[DD-PBE0 on r²SCAN geometries] extra Mg atom in H-free amorphous silicon oxycarbide with 9% C, lowest-energy site per supercell, averaged over supercells (remark: not checked against measurements; the glass is a bond-switching model; a charge between them is left out, as it didn't stay on the guest): (0/+2) CTL above the VBM = 4.10 eV
[r²SCAN+rVV10] Bi on B's site beside a vacancy of N in free-standing monolayer h-BN (remark: such values missed their lab check): (0/+1) CTL above the VBM = 1.22 eV, (+1/0) charge transition level relative to the vacuum level = -4.82 eV, (−1/0) CTL above the VBM = 3.33 eV, (0/-1) charge transition level relative to the vacuum level = -2.72 eV
[r²SCAN with HSE06 band edges] trigonal LiNbO3, cobalt-on-niobium substitution (remark: less sure for a partly filled d or f shell; the host's gap is unsure; this method missed its lab check): (+1/+3) CTL above the VBM = 1.30 eV, (+1/+3) CTL below the CBM = 3.73 eV
[r²SCAN+rVV10 with HSE06 band edges] ZnTe, iron interstitial (remark: a lower state may be missing; spin-orbit coupling matters here, and is left out; less sure for a partly filled d or f shell; the guest may have taken a host atom's site): (0/+1) CTL above the VBM = 1.56 eV, (0/+1) CTL below the CBM = 0.76 eV, (−1/0) CTL above the VBM = 1.96 eV, (−1/0) CTL below the CBM = 0.36 eV
[r2SCAN meta-GGA] bixbyite Y2O3, chlorine-on-oxygen substitution, spin magnetic moments of 0 and 1 μB in charge states +1 and 0, respectively (remark: this method missed its lab check): (0/+1) CTL above the VBM = 4.10 eV, (0/+1) CTL below the CBM = 0.58 eV
[HISS] 3C-SiC, silver-on-silicon substitution, spin magnetic moments of 2 and 1 μB in charge states -1 and -2, respectively (remark: the spin is unsure; this method missed its lab check): (−2/−1) CTL above the VBM = 2.36 eV, (−2/−1) CTL below the CBM = 0.39 eV
[HSE06 hybrid DFT] BiSbTe3 in P2/m, No. 10, chromium-on-antimony substitution, ordered phase of the alloy (remark: an unsure finite-size correction; spin-orbit coupling matters here, and is left out; less sure for a partly filled d or f shell; this method missed its lab check): (−1/0) CTL above the VBM = 0.39 eV, (−1/0) CTL below the CBM = 0.25 eV
[HSE06 hybrid DFT] α-quartz SiO2 in P3221, No. 154, pair made of a zirconium-on-silicon substitution and a sulfur-on-oxygen substitution, spin magnetic moments of 0 and 1 μB in charge states 0 and -1, respectively: (−1/0) CTL above the VBM = 7.06 eV, (−1/0) CTL below the CBM = 0.77 eV
[HSE06 hybrid DFT] HfSiO4 in I41/amd, Sb on Hf's site, net spin 0 μB at charge +1 and 1 μB at charge 0 (remark: one charge is never the lowest (negative U)): (0/+1) CTL above the VBM = 3.28 eV, (0/+1) CTL below the CBM = 3.97 eV
[DD-PBE0 on r²SCAN geometries] excess Fe atom in non-crystalline Si3N4, lowest-energy site per supercell, averaged over supercells (remark: not checked against measurements; a learned potential made the glass; the guest binds to a flaw of the glass in some cells; charge or spin leaves the guest in some cells): (+2/+3) CTL above the VBM = 0.29 eV
[HSE06 hybrid DFT] alpha-quartz GeO2 in P3121, No. 152, magnesium-on-germanium substitution, spin magnetic moments of 1 and 0 μB in charge states -1 and -2, respectively: (−2/−1) CTL above the VBM = 2.86 eV, (−2/−1) CTL below the CBM = 2.72 eV
[HSE06 hybrid DFT] wurtzite BeO in P63mc, B on Be's site next to B on Be's site, in its lowest form at each charge (remark: not checked against measurements): (−1/0) CTL above the VBM = 7.59 eV, pressure coefficient of the (0/-1) charge transition level with respect to the valence band edge = 37 meV/GPa, pressure derivative of the (0/-1) level depth below the conduction-band minimum = 13 meV/GPa
[r²SCAN with HSE06 band edges] ordered Ga0.25Al0.75P in P-43m, No. 215, nickel-on-aluminum substitution, ordered phase of the alloy (remark: less sure for a partly filled d or f shell; this method missed its lab check): (−1/0) CTL above the VBM = 1.00 eV, (−1/0) CTL below the CBM = 1.31 eV
[r2SCAN meta-GGA] C in Fd-3m, No. 227, pair made of substitutional tin and substitutional beryllium, most stable configuration of each charge state: (0/+1) CTL above the VBM = 0.15 eV, pressure coefficient of the (+1/0) charge transition level with respect to the valence band edge = 2 meV/GPa, pressure derivative of the (+1/0) level depth below the conduction-band minimum = 3 meV/GPa
[G₀W₀@r²SCAN + r²SCAN relaxation energies] Zn4SeS3 in P-43m, interstitial Ru, an ordered alloy (remark: a lower state may be missing; less sure for a partly filled d or f shell; the host's gap may be too narrow; not converged with the cell's size; not checked against measurements): (+1/+2) CTL above the VBM = 1.54 eV
[HSE06 hybrid DFT] rhombohedral Bi2Se3 in R-3m, interstitial Pd (remark: a lower state may be missing; spin-orbit coupling matters here, and is left out; less sure for a partly filled d or f shell; this method missed its lab check): (0/+1) CTL above the VBM = 0.49 eV, (0/+1) CTL below the CBM = 0.35 eV
[DD-RSH-CAM] MgZnSe2 in P-4m2, interstitial Fe, an ordered alloy (remark: a lower state may be missing; less sure for a partly filled d or f shell; this method missed its lab check): (+1/+2) CTL above the VBM = 2.61 eV, (+1/+2) CTL below the CBM = 1.14 eV
[HSE06 on r²SCAN geometries] excess Ru atom in non-crystalline WO3, lowest-energy site per supercell, averaged over supercells (remark: not checked against measurements; a learned potential made the glass; this method may prefer other sites): (+2/+3) CTL above the VBM = 2.75 eV
[DD-RSH-CAM] ordered Ga0.875Al0.125As in F-43m, No. 216, rhodium-on-gallium substitution, ordered alloy, Wyckoff position 4a, coordinated by 4 As at an average distance of 2.46 Å (remark: spin-orbit coupling matters here, and is left out; less sure for a partly filled d or f shell): (−2/−1) CTL above the VBM = 1.35 eV, (−2/−1) CTL below the CBM = 0.36 eV
[DD-RSH-CAM] tetragonal PbTiO3 in P4mm, No. 99, bismuth-on-titanium substitution (remark: spin-orbit coupling matters here, and is left out; this method missed its lab check): (−1/+1) CTL above the VBM = 1.19 eV, (−1/+1) CTL below the CBM = 2.67 eV
[r²SCAN+rVV10] tantalum ad-atom on a single freestanding sheet of 2H-phase MoS2 (remark: the same atoms are lower as another defect; such values missed their lab check): (0/+1) CTL above the VBM = 0.87 eV, (0/+1) CTL below the CBM = 0.90 eV, (+1/0) charge transition level relative to the vacuum level = -5.29 eV
[HSE06 hybrid DFT] Si, pair made of an oxygen interstitial and substitutional platinum, spin magnetic moments of 1 and 0 μB in charge states +1 and 0, respectively: (0/+1) CTL above the VBM = 0.08 eV, (0/+1) CTL below the CBM = 1.06 eV
[HSE06 on r²SCAN geometries] single interstitial Sn atom in a-SiOCN:H with 11% H, lowest-energy site per supercell, averaged over supercells (remark: not checked against measurements; the glass is a bond-switching model): (0/+2) CTL above the VBM = 1.98 eV
[DD-r²SCAN] alpha-Al2O3 in R-3c, No. 167, pair made of a zirconium-on-aluminum substitution and a fluorine-on-oxygen substitution, most stable configuration of each charge state (remark: the spin is unsure; not checked against measurements): (0/+1) CTL above the VBM = 7.81 eV, pressure coefficient of the (+1/0) charge transition level with respect to the valence band edge = 18 meV/GPa, pressure derivative of the (+1/0) level depth below the conduction-band minimum = 32 meV/GPa
[HSE06 hybrid DFT] monoclinic HfO2 in P21/c, Mg on Hf's site next to Y on Hf's site, in its lowest form at each charge (remark: its two charges lie on unlike sites or axes; not checked against measurements): (−1/0) CTL above the VBM = 1.03 eV, pressure coefficient of the (0/-1) charge transition level with respect to the valence band edge = -2 meV/GPa, pressure derivative of the (0/-1) level depth below the conduction-band minimum = 2 meV/GPa
[r²SCAN with HSE06 band edges] Aurivillius-phase SrBi2Ta2O9 in Cmc21, No. 36, molybdenum-on-tantalum substitution (remark: less sure for a partly filled d or f shell; the host's gap is unsure): (0/+1) CTL above the VBM = 2.66 eV, (0/+1) CTL below the CBM = 1.11 eV, (−1/0) CTL above the VBM = 3.51 eV, (−1/0) CTL below the CBM = 0.26 eV
[DD-RSH-CAM] polar orthorhombic ZrO2, chlorine interstitial (remark: a lower state may be missing; a charge may not be stable; the carriers may be the host's own; this method missed its lab check): (−4/−3) CTL above the VBM = 5.96 eV, (−4/−3) CTL below the CBM = 0.52 eV
[HSE06 hybrid DFT] ordered AlSb0.125As0.875 in F-43m, No. 216, boron interstitial, ordered phase of the alloy (remark: a lower state may be missing; this method missed its lab check): (−1/+1) CTL above the VBM = 1.28 eV, (−1/+1) CTL below the CBM = 0.38 eV
[r2SCAN meta-GGA] excess Mo atom in non-crystalline GeSe, lowest-energy site per supercell, averaged over supercells (remark: not checked against measurements; a learned potential made the glass; inside a band): (+2/+3) CTL above the VBM = -0.02 eV
[G₀W₀@r²SCAN + r²SCAN relaxation energies] cubic La2O3 in Ia-3, No. 206, silver-on-lanthanum substitution, Wyckoff position 24d, coordinated by 6 O at an average distance of 2.45 Å (remark: less sure for a partly filled d or f shell; r2SCAN misplaces the host's 4f levels; a charge may not be stable; the host's gap may be too narrow; not converged with the cell's size; not checked against measurements): (−1/0) CTL above the VBM = 1.71 eV, (−2/−1) CTL above the VBM = 1.80 eV
[HSE06 hybrid DFT] MgO, rhenium-on-magnesium substitution, spin magnetic moments of 2 and 1 μB in charge states +1 and 0, respectively: (0/+1) CTL above the VBM = 4.62 eV, (0/+1) CTL below the CBM = 1.92 eV
[HSE06 hybrid DFT] 1T-HfS2 in P-3m1, Ba on Hf's site (remark: a lower state may be missing): (−2/0) CTL above the VBM = 1.39 eV, (−2/0) CTL below the CBM = 0.47 eV